Mn2Ni12AlCd (space group I4/mmm) / MGGAC / density of states within about 0.4 eV of the Fermi energy 0.614 states/eV per atom / degree of spin polarisation around E_F -40.79 % / maximum local spin moment 3.690 μ_B
Zr2TiMnS6 (space group R3), Fe substituting for Mn, 1 in 4 / GGA-PBEsol / density of states within about 0.4 eV of the Fermi energy 0.519 states/eV per atom / degree of spin polarisation around E_F -22.69 % / total spin magnetic moment of the cell 13.87 μ_B / maximum local spin moment 3.659 μ_B